We ran PBEsol+D3(BJ) on the (100) face of magnesium mercury zinc selenide MgHg$_2$Zn$_2$Se$_5$ [I$\bar{4}$m2] (t$_{film}$ = 6.2 Å) and found that its ionisation energy is 5.43 eV. We ran rVV10 on an In substitutional on Hf in barium lead hafnium oxide BaPbHf$_2$O$_6$ [Amm2] (1 in every 6 substituted) (remark: doubtful: the moment doesn't fit the electron count, so bands are partly filled on this k-mesh) and found that its total spin magnetic moment of the cell is 0.781 μ_B and its largest on-site spin moment is 0.059 μ_B. When a Ni substitutional on vanadium (site 1 of 2) in vanadium chromium gallium oxide V$_2$CrGaO$_6$ [R3] (1 in every 8 substituted) is calculated with HSE06 (remark: doubtful), the calculated largest eigenvalue gap in the neighborhood of the Fermi level is 2.065 eV. When an Al substitutional on Ga in hafnium gallium arsenide Hf$_2$GaAs$_3$ [P$\bar{4}$m2] (1 in every 8 substituted) is calculated with HLE17, the N(E) within ~0.4 eV of E$_F$ is 0.393 states/eV per atom. When the (001) face of gold tin antimonide AuSn$_4$Sb [C2/c] (t$_{film}$ = 8.8 Å) is calculated with PBEsol, the average nearest-neighbour interatomic distance is 2.813 Å, the slab thickness d between the centres of the outermost atoms is 7.112 Å and the shortest interatomic distance d$_{min}$ is 2.701 Å. We ran vdW-DF-cx on S substituting for O (next to 2 Al and 2 Mg) in MgAl2O4 [Cmcm] (1 in 40) (remark: doubtful: it includes the strain energy of another functional's geometry) and found that its energy of substitution is 5.88 eV. We ran HSE06 on the (100) face of iron cobalt hafnium silicide FeCoHfSi$_2$ [I$\bar{4}$m2] (t$_{film}$ = 5.6 Å) and found that its work function φ is 4.67 eV. We ran WC on rubidium nickel tribromide (RbNiBr$_3$) [P6$_3$/mmc] (remark: not the ground state) and found that its largest on-site spin moment is 1.372 μ_B.